Relaxed structures from a DFT study of Fe on Ga's site next to Mg on Ga's site in Ga2O3 (C2/m); on the Ga site with 6 O at a mean 2.00 Å and the Ga site with 6 O at a mean 2.00 Å

They can include metastable forms, forms that only their symmetry keeps from distorting, and reference structures, such as a clean host or a free molecule. Many lattices were held, and may come from another functional. Learned potentials proposed many of the starting structures, and made any amorphous part.

A supercell with the defect (1 Fe, 66 Ga, 1 Mg and 102 O atoms, net moment 4 μB), relaxed in HSE06:
170
Lattice="-3.3507 -4.5598 -11.2842 -1.3888 -12.1593 5.641 -10.8679 6.0797 -5.6454" pbc="T T T"
Ga -13.508 1.52 -15.267
O -13.053 -4.564 -13.495
O -13.052 -1.519 -13.494
O -13.052 1.526 -13.492
Ga -10.171 -3.035 -12.952
Ga -10.173 0.015 -12.96
O -9.197 -4.565 -12.65
O -9.193 -1.514 -12.664
Ga -13.412 -6.08 -12.34
Ga -13.394 -3.042 -12.337
Ga -13.388 0.003 -12.333
O -11.521 -6.082 -11.654
O -5.388 -4.571 -11.645
O -11.508 -3.047 -11.649
O -11.512 -0.002 -11.646
O -13.586 -7.599 -10.933
O -7.446 -6.09 -10.912
O -13.571 -4.562 -10.93
O -7.441 -3.058 -10.924
O -13.557 -1.519 -10.926
Ga -11.712 -7.594 -10.252
Ga -11.676 -10.64 -10.243
Ga -5.541 -6.078 -10.24
Ga -11.686 -4.556 -10.246
Ga -5.554 -3.035 -10.24
Ga -11.673 -1.517 -10.242
Ga -11.665 1.52 -10.244
O -9.8 -7.586 -9.932
O -3.63 -6.078 -9.909
O -9.768 -4.567 -9.889
O -9.771 -1.526 -9.903
O -9.744 1.522 -9.923
Ga -8.803 -9.085 -9.646
Ga -8.794 -6.09 -9.641
Ga -8.775 -3.04 -9.633
Ga -8.765 -0.012 -9.629
O -12.033 -12.162 -9.098
O -12.051 -9.112 -9.108
O -5.878 -7.591 -9.073
O -12.044 -6.071 -9.092
O -5.905 -4.566 -9.076
O -12.025 -3.04 -9.083
O -5.881 -1.523 -9.075
O -12.014 0.004 -9.079
O -12.023 3.033 -9.077
O -8.268 -12.206 -7.877
O -8.326 -3.051 -7.852
O -8.333 -8.909 -7.836
O -8.364 -6.144 -7.825
O -8.327 -0.004 -7.847
Ga -5.443 -13.682 -7.306
Ga -5.439 -10.639 -7.281
Ga -11.613 -9.132 -7.325
Ga -5.4 -7.596 -7.305
Ga -11.604 -6.074 -7.317
Ga -5.43 -4.561 -7.308
Ga -11.569 -3.041 -7.31
Ga -5.438 -1.518 -7.305
Ga -11.565 -0.001 -7.303
Ga -11.563 3.038 -7.304
O -10.625 -10.619 -7.053
O -4.448 -12.164 -7.024
O -4.428 -9.122 -7.023
O -10.634 -7.6 -7.032
O -4.428 -6.068 -7.015
O -10.58 -4.57 -7.029
O -4.455 -3.041 -7.003
O -10.578 -1.525 -7.014
O -10.575 1.518 -7.017
O -10.575 4.558 -7.021
Ga -8.658 -13.652 -6.707
Mg -8.679 -10.654 -6.658
Fe -8.696 -7.602 -6.671
Ga -8.68 -4.539 -6.685
Ga -2.545 -3.039 -6.683
Ga -8.667 -1.516 -6.695
Ga -8.664 1.521 -6.699
O -6.763 -13.697 -6.001
O -6.731 -10.605 -5.964
O -12.926 -9.109 -5.999
O -6.712 -7.577 -5.987
O -12.921 -6.073 -6.004
O -6.791 -4.587 -6.022
O -6.782 -1.536 -6.007
O -6.782 1.518 -6.012
O -8.816 -12.217 -5.252
O -8.827 -8.986 -5.298
O -8.848 -6.158 -5.341
O -2.695 -4.556 -5.275
O -8.836 -3.065 -5.282
O -2.719 -1.514 -5.271
O -8.831 -0.01 -5.281
O -8.828 3.038 -5.291
Ga -6.952 -12.146 -4.608
Ga -6.899 -9.119 -4.615
Ga -13.09 -7.603 -4.595
Ga -6.884 -6.1 -4.609
Ga -6.941 -3.046 -4.599
Ga -6.948 -0.001 -4.597
Ga -6.94 3.039 -4.601
O -5.029 -15.208 -4.266
O -5.034 -12.157 -4.259
O -11.178 -7.603 -4.278
O -4.994 -6.073 -4.257
O -11.144 -4.572 -4.296
O -5.032 -3.048 -4.264
O -11.158 -1.518 -4.274
O -5.04 0.001 -4.268
O -11.149 1.522 -4.273
O -4.999 -9.112 -4.249
Ga -4.054 -13.68 -3.978
Ga -4.034 -10.645 -3.977
Ga -10.17 -9.106 -3.991
Ga -4.011 -7.598 -3.971
Ga -10.186 -6.099 -3.989
Ga -4.016 -4.551 -3.968
Ga -10.181 -3.042 -3.981
Ga -4.057 -1.517 -3.974
Ga -10.168 -0.001 -3.981
Ga -10.158 3.041 -3.983
O -7.291 -4.585 -3.463
O -7.31 -10.618 -3.442
O -7.257 -7.594 -3.445
O -7.286 -1.53 -3.442
O -7.287 1.518 -3.441
O -3.594 -13.678 -2.201
O -3.58 -10.642 -2.201
O -9.711 -9.115 -2.218
O -3.567 -7.595 -2.196
O -9.707 -6.085 -2.227
O -3.577 -4.557 -2.19
O -9.711 -3.044 -2.213
O -3.594 -1.52 -2.2
O -3.593 1.513 -2.206
Ga -6.835 -10.631 -1.673
Ga -6.816 -7.598 -1.669
Ga -6.833 -4.566 -1.682
Ga -6.832 -1.524 -1.667
O -5.85 -12.152 -1.372
O -5.834 -9.12 -1.38
O -5.835 -6.074 -1.366
O -11.965 -4.565 -1.387
O -5.844 -3.048 -1.383
Ga -10.05 -7.599 -1.053
Ga -10.058 -4.565 -1.058
Ga -3.942 -12.155 -1.044
Ga -3.924 -9.12 -1.045
Ga -3.923 -6.082 -1.038
Ga -3.927 -3.037 -1.044
Ga -3.93 0.008 -1.046
O -2.034 -9.123 -0.364
O -8.158 -7.591 -0.374
O -2.033 -6.072 -0.352
O -8.168 -4.565 -0.38
O -2.034 -3.037 -0.359
O -10.22 -6.082 0.345
O -4.099 -10.635 0.367
O -4.088 -7.594 0.36
O -4.092 -4.548 0.38
Ga -2.205 -10.642 1.043
Ga -2.208 -7.593 1.059
Ga -2.192 -4.555 1.057
O -6.425 -9.117 1.35
O -6.402 -6.064 1.406
Ga -5.441 -10.634 1.663
Ga -5.418 -7.609 1.678
O -2.544 -12.159 2.206
O -2.518 -9.127 2.198
O -2.55 -6.065 2.221
Ga -2.089 -12.163 3.981

A supercell with the defect (1 Fe, 66 Ga, 1 Mg and 102 O atoms, net moment 2 μB), relaxed in HSE06:
170
Lattice="-3.3507 -4.5598 -11.2842 -1.3888 -12.1593 5.641 -10.8679 6.0797 -5.6454" pbc="T T T"
Ga -13.514 1.518 -15.268
O -13.07 -4.558 -13.49
O -13.063 -1.52 -13.492
O -13.065 1.518 -13.491
Ga -10.175 0.014 -12.954
Ga -10.177 -3.033 -12.949
O -9.2 -4.56 -12.65
O -9.194 -1.515 -12.663
Ga -13.415 -6.078 -12.336
Ga -13.409 -3.038 -12.333
Ga -13.403 -0.002 -12.332
O -11.525 -6.077 -11.649
O -5.387 -4.572 -11.65
O -11.516 -3.045 -11.647
O -11.518 -0.002 -11.647
O -13.581 -7.597 -10.925
O -7.449 -6.087 -10.913
O -13.576 -4.559 -10.923
O -7.44 -3.058 -10.925
O -13.567 -1.519 -10.923
Ga -5.547 -6.075 -10.252
Ga -11.669 -10.633 -10.231
Ga -11.701 -7.593 -10.246
Ga -11.683 -4.558 -10.24
Ga -5.555 -3.037 -10.24
Ga -11.676 -1.519 -10.241
Ga -11.666 1.516 -10.246
O -9.79 -7.585 -9.937
O -3.635 -6.081 -9.912
O -9.766 -4.567 -9.888
O -9.773 -1.527 -9.904
O -9.746 1.52 -9.922
Ga -8.792 -9.08 -9.624
Ga -8.787 -6.091 -9.617
Ga -8.775 -3.041 -9.633
Ga -8.764 -0.013 -9.629
O -12.026 -12.158 -9.094
O -12.021 -9.1 -9.081
O -5.89 -7.594 -9.097
O -12.018 -6.08 -9.073
O -5.902 -4.567 -9.078
O -12.024 -3.042 -9.081
O -5.88 -1.527 -9.072
O -12.016 0.002 -9.079
O -12.019 3.032 -9.084
O -8.26 -12.211 -7.878
O -8.318 -3.049 -7.854
O -8.326 -8.906 -7.822
O -8.35 -6.138 -7.815
O -8.329 -0.005 -7.846
Ga -5.443 -13.682 -7.307
Ga -5.446 -10.639 -7.282
Ga -11.558 -9.127 -7.304
Ga -5.442 -7.597 -7.332
Ga -11.542 -6.08 -7.307
Ga -5.435 -4.562 -7.308
Ga -11.566 -3.04 -7.309
Ga -5.433 -1.521 -7.302
Ga -11.562 -0.001 -7.305
Ga -11.562 3.04 -7.31
O -4.452 -12.162 -7.021
O -10.609 -10.633 -7.042
O -4.456 -9.107 -7.015
O -10.517 -7.6 -7.012
O -4.455 -6.085 -7.009
O -10.566 -4.558 -7.017
O -4.453 -3.046 -7.002
O -10.576 -1.523 -7.013
O -10.575 1.52 -7.018
O -10.573 4.56 -7.023
Ga -8.658 -13.654 -6.707
Mg -8.665 -10.652 -6.665
Ga -8.665 -4.553 -6.697
Ga -2.537 -3.04 -6.689
Ga -8.665 -1.52 -6.694
Ga -8.663 1.521 -6.699
Fe -8.665 -7.616 -6.64
O -6.828 -7.583 -6.054
O -6.763 -13.7 -6.001
O -6.732 -10.614 -5.957
O -12.904 -9.102 -6.011
O -12.892 -6.088 -6.021
O -6.789 -4.581 -6.012
O -6.779 -1.53 -6.005
O -6.782 1.519 -6.009
O -8.816 -12.221 -5.251
O -8.823 -8.983 -5.29
O -8.839 -6.162 -5.325
O -2.697 -4.557 -5.278
O -8.832 -3.059 -5.281
O -2.71 -1.517 -5.276
O -8.831 -0.006 -5.279
O -8.828 3.042 -5.288
Ga -6.955 -12.155 -4.607
Ga -6.93 -9.139 -4.602
Ga -13.084 -7.603 -4.601
Ga -6.922 -6.079 -4.595
Ga -6.944 -3.037 -4.595
Ga -6.946 0.002 -4.595
Ga -6.938 3.042 -4.599
O -5.029 -15.208 -4.27
O -5.038 -12.158 -4.259
O -5.023 -9.106 -4.268
O -11.176 -7.6 -4.281
O -5.02 -6.078 -4.281
O -11.141 -4.571 -4.291
O -5.035 -3.045 -4.267
O -11.158 -1.52 -4.274
O -5.036 0.001 -4.271
O -11.153 1.522 -4.274
Ga -4.057 -13.68 -3.98
Ga -4.05 -10.638 -3.983
Ga -10.173 -9.106 -3.991
Ga -4.029 -7.596 -3.974
Ga -10.18 -6.098 -3.986
Ga -4.031 -4.556 -3.978
Ga -10.174 -3.041 -3.98
Ga -4.051 -1.518 -3.979
Ga -10.17 0 -3.981
Ga -10.163 3.04 -3.984
O -7.249 -7.595 -3.452
O -7.318 -10.63 -3.432
O -7.3 -4.571 -3.449
O -7.289 -1.522 -3.437
O -7.288 1.521 -3.439
O -3.596 -13.681 -2.206
O -3.586 -10.638 -2.209
O -9.71 -9.114 -2.218
O -3.579 -7.595 -2.202
O -9.704 -6.084 -2.22
O -3.591 -4.562 -2.2
O -9.712 -3.042 -2.208
O -3.596 -1.52 -2.204
O -3.59 1.51 -2.207
Ga -6.832 -10.639 -1.666
Ga -6.818 -7.601 -1.669
Ga -6.834 -4.563 -1.669
Ga -6.833 -1.519 -1.661
O -5.842 -12.156 -1.37
O -5.835 -9.123 -1.384
O -5.84 -6.076 -1.369
O -11.963 -4.564 -1.386
O -5.845 -3.043 -1.383
Ga -3.927 -12.157 -1.054
Ga -10.057 -4.564 -1.052
Ga -3.924 -9.12 -1.047
Ga -10.048 -7.599 -1.049
Ga -3.928 -6.082 -1.039
Ga -3.931 -3.038 -1.047
Ga -3.934 0.007 -1.046
O -2.033 -9.125 -0.367
O -8.157 -7.591 -0.372
O -2.034 -6.075 -0.358
O -8.168 -4.563 -0.368
O -2.037 -3.04 -0.372
O -4.087 -10.644 0.361
O -4.088 -7.598 0.357
O -10.214 -6.077 0.356
O -4.095 -4.553 0.376
Ga -2.196 -10.643 1.038
Ga -2.195 -4.56 1.044
Ga -2.207 -7.595 1.059
O -6.419 -9.119 1.347
O -6.395 -6.06 1.41
Ga -5.432 -10.636 1.661
Ga -5.416 -7.608 1.679
O -2.54 -12.159 2.2
O -2.517 -9.129 2.196
O -2.55 -6.067 2.218
Ga -2.088 -12.161 3.976
